First-principles data

* ZnLiPO4 (space group I-4): optB88-vdW reciprocal of the direction-averaged inverse hole effective mass 3.056 m_e
* In4Ca2SrO9 (space group R32): N12 (remark: doubtful) reciprocal of the direction-averaged inverse hole effective mass 2.065 m_e
* NbTaSrBa3O9 (space group P3m1): DFT (r2SCAN) reciprocal of the direction-averaged inverse hole effective mass 1.868 m_e
* Sb4S3Te3 (space group Cm): rev-vdW-DF2 (remark: doubtful: the gap is so narrow that the bands may be inverted) reciprocal of the direction-averaged inverse hole effective mass 0.453 m_e
* As2OS2 (space group C2/m): r²SCAN+rVV10 (remark: doubtful) reciprocal of the direction-averaged inverse hole effective mass 1.011 m_e
* SnIrSe (space group P2_1/c): DFT (r2SCAN) reciprocal of the direction-averaged inverse hole effective mass 0.345 m_e
* Ga3AlSb4O16 (space group C2): DFT (r2SCAN) (remark: doubtful) reciprocal of the direction-averaged inverse hole effective mass 2.757 m_e
* NiPdHf2Si2 (space group R3m): DFT-LDA reciprocal of the direction-averaged inverse hole effective mass 0.729 m_e
* RbSeS2 (space group P1): DFT (PBEsol) reciprocal of the direction-averaged inverse hole effective mass 1.021 m_e, GH 6.72 GPa, E_VRH 17.36 GPa, Hill-averaged Poisson ratio 0.291, longitudinal sound velocity vl (polycrystalline) 2.642 km/s, polycrystalline shear wave velocity 1.434 km/s
* HgAg2GeS3Se (space group Cm): r²SCAN+SOC (remark: doubtful) reciprocal of the direction-averaged inverse hole effective mass 0.257 m_e
* Ga2Cr2Se3S3 (space group Cm): vdW-DF2 reciprocal of the direction-averaged inverse hole effective mass 0.782 m_e, maximum local spin moment 2.944 Bohr magnetons, enthalpy of mixing ΔH_mix from the Cmc21 end members CrGaSe3 and CrGaS3 12.58 meV per atom
* ZrF4 (space group Ccce), free-standing 2D crystal, number of layers: 1: AM05 reciprocal of the direction-averaged inverse hole effective mass 4.149 m_e
* SbTeBr (space group P3m1), free-standing 2D crystal, 2 monolayers: N12 reciprocal of the direction-averaged inverse hole effective mass 0.891 m_e
* InCsBr2 (space group C2/c): optPBE-vdW reciprocal of the direction-averaged inverse hole effective mass 0.759 m_e
* VScLaAsO8 (space group I-4m2): DFT (PBEsol) (remark: doubtful) reciprocal of the direction-averaged inverse hole effective mass 1.737 m_e
* SbSeCl (space group R-3m), sheet, 5 layers: rVV10 reciprocal of the direction-averaged inverse hole effective mass 0.963 m_e
* Pb2RbCsBr6 (space group P4/mmm): DFT (r2SCAN) reciprocal of the direction-averaged inverse hole effective mass 0.174 m_e, enthalpy of mixing ΔH_mix from the Pm-3m end members CsPbBr3 and RbPbBr3 -0.037 meV per atom
* Tl2CaBr4 (space group C2/m): r²SCAN+SOC reciprocal of the direction-averaged inverse hole effective mass 1.277 m_e
* Zn2SrF6 (space group P-31m): optB88-vdW (remark: doubtful) reciprocal of the direction-averaged inverse hole effective mass 4.740 m_e
* Sr3CaO4 (space group Pm-3m): SCAN+rVV10 reciprocal of the direction-averaged inverse hole effective mass 0.897 m_e
* Ba2Au4SiGeS4Se4 (space group P2): TASK reciprocal of the direction-averaged inverse hole effective mass 0.591 m_e, 50th-percentile optical transition energy 6.475 eV
* SnTiZrPb3O9 (space group Cm): DFT (PBEsol) reciprocal of the direction-averaged inverse hole effective mass 0.693 m_e, enthalpy of mixing ΔH_mix from the Cm end members Pb3Ti2SnO9 and Pb3Zr2SnO9 1.687 meV per atom
* Ba2YInAg2S2Se4 (space group C2/m): hybrid DFT (HSE06) reciprocal of the direction-averaged inverse hole effective mass 0.481 m_e
* Cs3Ag3AsP (space group R3m): PBEsol+D3(BJ) reciprocal of the direction-averaged inverse hole effective mass 1.000 m_e